At the PBE level, HfZr3C4 in C2/m shows a N(E) within ~0.2 eV of EF of 0.147 states/eV per atom.